First-principles data

wurtzite BP, -3.6% axial strain along [0001] at fixed cross-section by PBEsol -> total energy per atom referenced to zero strain 23.27 meV atom⁻¹, uniaxial stress (+ tensile, − compressive) -18.56 GPa
CsInW2O8 (P-3m1), -3% biaxial strain in the (10-10) plane by r2SCAN -> total energy per atom referenced to zero strain 6.135 meV atom⁻¹, direction-averaged in-plane stress σ_ip (positive for tension) -1.666 GPa
Zn2Cu2Ca3P4 (#164), -4.5% axial strain along [0001] at fixed cross-section by PBEsol -> total energy per atom referenced to zero strain 13.10 meV atom⁻¹, uniaxial stress (+ tensile, − compressive) -5.333 GPa
rhombohedral NbKO3, sheared by +3% between the [11-20] and [1-100] axes by r2SCAN -> total energy per atom referenced to zero strain 2.685 meV atom⁻¹, shear component of the stress tensor 2.212 GPa
epsilon-InSe, ε_biax = -1.2% in the (0001) plane by r2SCAN+D3(BJ) -> total energy per atom referenced to zero strain 2.404 meV atom⁻¹, direction-averaged in-plane stress σ_ip (positive for tension) -1.081 GPa
MoW3S4Te4 (#156), ε_biax = -1% in the (0001) plane by PET-OMAD-S+D3(BJ) (machine-learned potential) -> total energy per atom referenced to zero strain 2.823 meV atom⁻¹, direction-averaged in-plane stress σ_ip (positive for tension) -2.345 GPa
Mg3N2 (#167), uniaxially strained by +0.5% along [0001] by PET-MAD-S 1.6+D3(BJ) (machine-learned potential) -> total energy per atom referenced to zero strain 0.164 meV atom⁻¹, uniaxial stress (+ tensile, − compressive) 0.910 GPa
Co4HfNbSi4 (Cmmm), +1.6% uniaxial strain along [100] by MACE-MPA-0 (machine-learned potential) -> total energy per atom referenced to zero strain 2.685 meV atom⁻¹, uniaxial stress (+ tensile, − compressive) 3.967 GPa
CdCa4SrSe6 (#12), ε_biax = -1.2% in the (010) plane by PBEsol -> total energy per atom referenced to zero strain 2.361 meV atom⁻¹, direction-averaged in-plane stress σ_ip (positive for tension) -1.253 GPa
stannite ZnCu2SiTe4 (#121), ε_biax = +2.4% in the (100) plane by BEEF-vdW -> total energy per atom referenced to zero strain 5.831 meV atom⁻¹, direction-averaged in-plane stress σ_ip (positive for tension) 1.371 GPa
dhcp Pd (#194), uniaxially strained by +1.6% along [11-20] by GFN1-xTB (tight binding) -> total energy per atom referenced to zero strain -0.420 meV atom⁻¹, uniaxial stress (+ tensile, − compressive) 0.335 GPa
rhombohedral BiBaO3, (11-20) plane strained biaxially by +2.25%, remaining dimensions unchanged by PBEsol (remark: doubtful: the cells may differ in a second way, such as a distortion that only some of them made, so their differences needn't come from the stated change) -> total energy per atom referenced to zero strain 10.38 meV atom⁻¹